Calculated properties

Si(110) with a single hydrogen atom chemisorbed on each first-layer silicon atom, etch step (*Si)(*SiH)SiBr2 + HBr(g) → (*SiH)SiBr3 + *SiH (HBr breaking the Si-Si back bond; once the site has reacted with 1 HBr), 1.25 nm² cell / r²SCAN+rVV10 / Si-Br distance at the transition state (a bond that the reaction forms) 2.71 Å / Si-H distance at the transition state (a bond that the reaction forms) 2.57 Å / Br-H distance at the transition state (a bond that the reaction breaks) 1.53 Å / Si-Si distance at the transition state (a bond that the reaction breaks) 3.86 Å